Calculated properties

WC gives Cd₃S₂Se (space group I4/mmm, No. 139) (remark: doubtful) a mean density of states in a window of roughly ±0.2 eV centred on EF of 0.093 states/eV per atom.